{"compound": "PdAl4Si", "space_group": "#123", "method": "r2SCAN meta-GGA", "crystallographic density Dx [g/cm3]": 3.859, "average nearest-neighbor distance [angstrom]": 2.546, "unit cell dimension a [angstrom]": 4.231, "c lattice constant [angstrom]": 5.826, "average Pd-site bond length (8 nearest neighbors) [angstrom]": 2.535}
{"compound": "NbAu", "space_group": "P4/nmm", "method": "r2SCAN meta-GGA", "crystallographic density Dx [g/cm3]": 13.61, "average nearest-neighbor distance [angstrom]": 2.857, "unit cell dimension a [angstrom]": 2.857, "c lattice constant [angstrom]": 8.666, "average Nb-site bond length (12 nearest neighbors) [angstrom]": 2.935}